Simulation summary

Compound; Case; Theory; Remark; Result
AlN(0001), with NH2 on three in four of the top Al atoms and NH3 on the rest, carrying the product of RuCpEt(CO)2 → Ru(C5H5)Et(CO)* + CO; reaction Ru(C5H5)Et(CO)* + H2 → RuHEt(CO)* + CpH, in-plane cell area 1.00 nm², pressure of the gas 10 Pa; transition-state theory on HSE06-D3(BJ)//r²SCAN+rVV10; "not checked against measurements; other bonds change too; the polar slab has an unscreened field; the precursor's own reaction is doubtful; with estimated vibrations"; "log10(net TOF / s⁻¹) at 150 °C, without competing reactions -8.0; log10(net TOF / s⁻¹) at 250 °C, without competing reactions -5.9; log10(net TOF / s⁻¹) at 350 °C, without competing reactions -4.4; log10(net TOF / s⁻¹) at 450 °C, without competing reactions -3.4"
W(110), with half a layer of O in threefold hollows (2×1); "reaction Hf(NMe2)4 → Hf(NMe2)3* + NMe2* (Hf(NMe2)4 = tetrakis(dimethylamido)hafnium) at a full inhibitor layer of aniline (bound by aniline → C6H6N* + ½ H2; 3.5 per nm²), 1.70 nm² cell, gas at 10 Pa"; transition-state theory on r²SCAN+rVV10; "not checked against measurements; from a constrained structure, not a true saddle; the inhibitors move aside, over an unknown barrier; the product can fall back, so it assumes a further step that takes 1 s; with estimated vibrations"; "log10(net TOF / s⁻¹) at 150 °C, without competing reactions -27.8; log10(net TOF / s⁻¹) at 250 °C, without competing reactions -25.7; log10(net TOF / s⁻¹) at 350 °C, without competing reactions -24.8"
amorphous MoO₃ with 4.1 OH·nm⁻² representing the native oxide on molybdenum, following the surface reaction O-H* + MoF₆ → O-MoF₅* + HF; reaction MoF5* + H2 → MoHF4* + HF, in-plane cell area 1.46 nm², pressure of the gas 10 Pa; transition-state theory on rev-vdW-DF2//r²SCAN+rVV10; "not checked against measurements; from a constrained structure, not a true saddle; one patch of a glass that a learned potential made; the precursor's own reaction is doubtful; with estimated vibrations"; "log10(net TOF / s⁻¹) at 150 °C, without competing reactions -14.3; log10(net TOF / s⁻¹) at 250 °C, without competing reactions -10.8; log10(net TOF / s⁻¹) at 350 °C, without competing reactions -8.4; log10(net TOF / s⁻¹) at 450 °C, without competing reactions -6.7"
bare Cu(111); reaction Ru(chd)(CO)3 → Ru(chd)(CO)2* + CO* (Ru(chd)(CO)3 = tricarbonyl(1,3-cyclohexadiene)ruthenium), 0.88 nm² cell, gas at 10 Pa; transition-state theory on rev-vdW-DF2//r²SCAN+rVV10; "this method missed its lab check on sticking probabilities; a lower, reacted state exists; the product can fall back, so it assumes a further step that takes 1 s"; "log10(net TOF / s⁻¹) at 150 °C, without competing reactions -0.5; log10(net TOF / s⁻¹) at 250 °C, without competing reactions -3.2; log10(net TOF / s⁻¹) at 350 °C, without competing reactions -4.9; log10(net TOF / s⁻¹) at 450 °C, without competing reactions -6.2"